vdW-DF-C09 predicts that Ba₆NO₃F₂ (0 1 0) (No. 12) (5.9 Å thick film) (remark: doubtful: it includes the strain energy of another functional's geometry) has a surface energy σ of 0.9 J m-2.
MS1 predicts that HfRu₂Ge (1 1 0) (No. 225) (8.8 Å thick film) (remark: doubtful: it includes the strain energy of another functional's geometry) has a surface energy σ of 2.3 J m-2.
MS-PBEl predicts that CaMgGe (1 0 0) (No. 62) (11.1 Å thick film) (remark: doubtful: it includes the strain energy of another functional's geometry) has a surface energy σ of 0.8 J m-2.
MACE-MPA-0 (machine-learned potential) predicts that Co₂Al₅ (112̄0) (No. 166) (6.9 Å thick film) has a surface energy σ of 1.4 J m-2.
r²SCAN+rVV10 predicts that SrScCuTe₃ (1 1 0) (No. 63) (8.0 Å thick film) has a surface energy σ of 0.7 J m-2.
PET-MAD-S 1.6+D3(BJ) (machine-learned potential) predicts that ordered Ga₀.₂Al₀.₈N (1 0 0) (No. 82) (13.9 Å thick film) has a surface energy σ of 4.6 J m-2.
hybrid DFT (HSE06) gives LiMgPtSb (1 1 0) (No. 216) (4.6 Å thick film) (remark: doubtful: it includes the strain energy of another functional's geometry) a surface energy σ of 0.7 J m-2.
PET-OMat-S (machine-learned potential) predicts that ScNiCu (1 1 0) (No. 107) (6.8 Å thick film) has a surface energy σ of 1.2 J m-2.